NiPtRu2 in #99 by PBEsol -> direction-averaged resistivity scaling figure of merit (ρ0λ) 5.065 10⁻¹⁶ Ω m², basal-plane ρλ 4.346 10⁻¹⁶ Ω m², (ρλ)_c 7.571 10⁻¹⁶ Ω m², Poisson's ratio νH in the Hill approximation 0.274, polycrystalline longitudinal sound velocity 5.881 km s⁻¹, transverse acoustic velocity vT in polycrystalline form 3.282 km s⁻¹